Simulation summary

Crystal; Space group; Method; Remark; Result
Fm-3m Pt(110) on Pnma Ca3SiO(100); -; r²SCAN+rVV10; this method failed a lab check: work of separation; work of separation 3.86 J/m²
Cu2CdSnS4(001)/La2Si2O7(001); -; r²SCAN+rVV10; -; "work of separation 0.583 J/m²; shortest distance across 2.00 Å; interface dipole 0.451 eV"
Si2N2O(110)/SnO2(100); -; r²SCAN+rVV10; -; "work of separation 2.05 J/m²; shortest distance across 1.66 Å; interface dipole -0.450 eV"
BeO(10-10)/KTbS2(10-14); -; r²SCAN+rVV10 with HSE06 band edges; 4f levels left out; "valence offset (film less substrate) -2.53 eV; conduction offset (film less substrate) 3.92 eV"
Bi2OS2(001)/Mg3P2(100); -; r²SCAN+rVV10; -; "work of separation 0.421 J/m²; shortest distance across 2.40 Å; interface dipole 0.355 eV"
Ti(10-11)/1L MoTe2 junction; -; r²SCAN+rVV10; -; "unrelaxed work of separation 1.79 J/m²; spacing 2.37 Å; work function of the contact 4.07 eV; change of vacuum level on adding the sheet 0.237 eV"
Ta(110)/CuFeO2(11-20); -; r²SCAN+rVV10; -; "shortest distance across 2.00 Å; interface dipole 0.588 eV"
CaWO4(001) contacted by BaAg5(11-21); -; r²SCAN+rVV10 with HSE06 band edges; this method failed a lab check: a barrier's change between two metals on one substrate; "electron barrier 0.480 eV; hole barrier 5.10 eV"
Ge1 Zr2; I4/mcm; DFT (r2SCAN); -; magnetic moment 0.00 μB/atom
InAs(111)A contacted by Ti2AlN(0001); -; r²SCAN+rVV10 with HSE06 band edges; this method failed a lab check: a barrier's change between two metals on one substrate; "electron barrier -0.0177 eV; hole barrier 0.308 eV"
1T'-MoTe2(001)/SrTiO3(110); -; r²SCAN+rVV10; -; "shortest distance across 2.95 Å; interface dipole -0.0414 eV"
I-43d Th3Sb4(110) on Pm-3m Ca3BiN(110); -; r²SCAN+rVV10 with HSE06 band edges; -; "valence offset (film less substrate) 0.0685 eV; conduction offset (film less substrate) -0.505 eV"